DFT results

CaNbSbO6 (space group Cm)
functional: MACE-MPA-0 (machine-learned potential)
E_f: -2.44 eV/atom

HfW2VC4 (space group I4/mmm)
functional: hybrid DFT (HSE06)
remark: doubtful: it includes the strain energy of another functional's geometry
E_f: -0.23 eV/atom

SrSnP (space group P4/nmm)
functional: r2SCAN+rVV10
E_f: -0.89 eV/atom

SrCdH2O2F2 (space group Pm)
functional: r2SCAN+D3(BJ)-ATM
E_f: -2.25 eV/atom

ordered Ba0.5Sr0.5In2O4 (space group P-31m)
functional: r2SCAN+D3(BJ)-ATM
E_f: -2.04 eV/atom

Al6PAs2Sb3 (space group P3m1)
functional: hybrid DFT (HSE06)
remark: doubtful: it includes the strain energy of another functional's geometry
E_f: -0.42 eV/atom

CsNbO3 (space group R3m)
functional: DFT (PBEsol)
E_f: -2.46 eV/atom

CaY2InN (space group P4/mmm)
functional: DFT (LDA)
E_f: -1.17 eV/atom

Ba2CaSr3F6 (space group C2/m)
functional: optPBE-vdW
E_f: -3.01 eV/atom

Cd3NCl2I (space group Pm)
functional: hybrid DFT (HSE06)
remark: doubtful: it includes the strain energy of another functional's geometry
E_f: -0.50 eV/atom

Ta2VMoGa2 (space group P-4m2)
functional: DFT (r2SCAN)
E_f: -0.26 eV/atom

Ga2S2Te (space group I41md)
functional: PET-OMAD-S+D3(BJ) (machine-learned potential)
E_f: -0.60 eV/atom

NaAlS2 (space group I-4m2)
functional: DFT (LDA)
remark: doubtful: it includes the strain energy of another functional's geometry
E_f: -1.24 eV/atom

InAl2As2Sb (space group Pm)
functional: rSCAN
remark: doubtful: it includes the strain energy of another functional's geometry
E_f: -0.41 eV/atom

ZrPb2S5Se (space group P3m1)
functional: PET-OMat-S+D3(BJ) (machine-learned potential)
E_f: -0.59 eV/atom

ordered Ba0.25Sr0.25Ca0.5O (space group P4/mmm)
functional: SevenNet-0 (machine-learned potential)
E_f: -2.67 eV/atom

ordered In0.6Al0.4P0.8As0.2 (space group Imm2)
functional: PET-OMAD-S (machine-learned potential)
E_f: -0.32 eV/atom

ZrIrZnIn (space group F-43m)
functional: MACE-MPA-0 (machine-learned potential)
E_f: -0.43 eV/atom

Mg4Zn4Se3S5 (space group P1)
functional: PET-OMat-S+D3(BJ) (machine-learned potential)
E_f: -1.09 eV/atom

CsLaSTe (space group R3m)
functional: WC
E_f: -1.78 eV/atom

CaAg2As2 (space group P-3m1)
functional: DFT (r2SCAN)
E_f: -0.39 eV/atom

TaMn3Ge2C2 (space group P3m1)
functional: DFT (r2SCAN)
E_f: -0.16 eV/atom

ordered HgS0.4Se0.2Te0.4 (space group R3m)
functional: DFT (PBEsol)
E_f: -0.15 eV/atom

ZrNbCN (space group P21/m)
functional: hybrid DFT (HSE06)
E_f: -1.21 eV/atom

Ba4CoCuAg2N2 (space group I4/mmm)
functional: DFT (PBEsol)
E_f: -0.33 eV/atom

IrPdGeSi (space group Pmn21)
functional: DFT (PBEsol)
E_f: -0.58 eV/atom

Tl2Ti2O7 (space group C2/m)
functional: DFT (r2SCAN)
E_f: -2.12 eV/atom

ordered LiSr0.5Ca0.5Bi (space group P-3m1)
functional: DFT (LDA)
remark: doubtful: it includes the strain energy of another functional's geometry
E_f: -0.89 eV/atom

ordered TiMo0.5W0.5Ge2Si2 (space group C222)
functional: LAK
remark: doubtful: it includes the strain energy of another functional's geometry
E_f: -0.14 eV/atom

AgGaCl4 (space group I-4)
functional: BEEF-vdW
remark: doubtful: it relaxed to a cell whose proportions differ from the given one's by over 8%
E_f: -1.08 eV/atom

TiMn2S6 (space group P-3m1)
functional: r2SCAN+rVV10
E_f: -1.13 eV/atom

Ca2AlTaO6 (space group Fm-3m)
functional: SevenNet-0 (machine-learned potential)
E_f: -3.06 eV/atom